{"formula": "ruthenium dioxide", "sg": "P2_1/c", "xc": "r²SCAN", "main component Vzz of the EFG tensor at Ru [×10²¹ V/m²]": 10.5, "asymmetry parameter η of the Ru EFG tensor": 0.86, "unsigned quadrupole coupling constant (QCC) of Ru [MHz]": 116, "highest pure quadrupole resonance frequency of ruthenium [MHz]": 31.5}
{"formula": "Sr7CaCo3Fe5O24", "sg": "Cm", "xc": "r²SCAN+U", "main component Vzz of the EFG tensor at Ca [×10²¹ V/m²]": 0.34, "asymmetry parameter η of the Ca EFG tensor": 0.03, "unsigned quadrupole coupling constant (QCC) of Ca [MHz]": 0.336, "highest pure quadrupole resonance frequency of calcium [MHz]": 0.072}
{"formula": "CH6N2OS", "sg": "P2_1/c", "xc": "r²SCAN+rVV10", "main component Vzz of the EFG tensor at C [×10²¹ V/m²]": 3.22, "asymmetry parameter η of the C EFG tensor": 0.24, "main component Vzz of the EFG tensor at O [×10²¹ V/m²]": -13.6, "asymmetry parameter η of the O EFG tensor": 0.82, "unsigned quadrupole coupling constant (QCC) of O [MHz]": 8.44, "highest pure quadrupole resonance frequency of oxygen [MHz]": 2.30}
{"formula": "Y2Ni4CuAs3", "sg": "P-4m2", "xc": "r²SCAN", "main component Vzz of the EFG tensor at Y [×10²¹ V/m²]": -1.72, "asymmetry parameter η of the Y EFG tensor": 0.17, "main component Vzz of the EFG tensor at Cu [×10²¹ V/m²]": 0.96, "asymmetry parameter η of the Cu EFG tensor": 0.00, "unsigned quadrupole coupling constant (QCC) of Cu [MHz]": 5.13, "highest pure quadrupole resonance frequency of copper [MHz]": 2.56}
{"formula": "LaNiRuSi2", "sg": "I-4m2", "xc": "r²SCAN", "main component Vzz of the EFG tensor at La [×10²¹ V/m²]": -6.24, "asymmetry parameter η of the La EFG tensor": 0.00, "unsigned quadrupole coupling constant (QCC) of La [MHz]": 31.1, "highest pure quadrupole resonance frequency of lanthanum [MHz]": 6.66, "main component Vzz of the EFG tensor at Ni [×10²¹ V/m²]": -2.38, "asymmetry parameter η of the Ni EFG tensor": 0.00}
{"formula": "C6H4BClF3NO2", "sg": "C2/c", "xc": "r²SCAN+rVV10", "main component Vzz of the EFG tensor at B [×10²¹ V/m²]": 3.00, "asymmetry parameter η of the B EFG tensor": 0.08, "unsigned quadrupole coupling constant (QCC) of B [MHz]": 2.94, "highest pure quadrupole resonance frequency of boron [MHz]": 1.47, "main component Vzz of the EFG tensor at N [×10²¹ V/m²]": -8.26, "asymmetry parameter η of the N EFG tensor": 0.09}
{"formula": "NiSnS", "sg": "Pca2_1", "xc": "r²SCAN", "main component Vzz of the EFG tensor at Ni [×10²¹ V/m²]": -2.03, "asymmetry parameter η of the Ni EFG tensor": 0.84, "unsigned quadrupole coupling constant (QCC) of Ni [MHz]": 7.97, "highest pure quadrupole resonance frequency of nickel [MHz]": 4.43, "main component Vzz of the EFG tensor at Sn [×10²¹ V/m²]": 15.0, "asymmetry parameter η of the Sn EFG tensor": 0.33}
{"formula": "ScTaRu", "sg": "I4/mmm", "xc": "r²SCAN", "main component Vzz of the EFG tensor at Sc [×10²¹ V/m²]": 0.44, "asymmetry parameter η of the Sc EFG tensor": 0.00, "unsigned quadrupole coupling constant (QCC) of Sc [MHz]": 2.36, "highest pure quadrupole resonance frequency of scandium [MHz]": 0.506, "main component Vzz of the EFG tensor at Ta [×10²¹ V/m²]": 4.61, "asymmetry parameter η of the Ta EFG tensor": 0.00}